DFT results

formula & space group & case & theory & density of states within about 0.4 eV of the Fermi energy [states/eV per atom] \\
\hline
Zr₄WC₅ & R3̄m & Ti substituting for Zr (TiZr) (site 1 of 2), 1 of 16 replaced & r²SCAN & 0.211 \\
PtGe2 & Pnnm & - & revPBE & 0.359 \\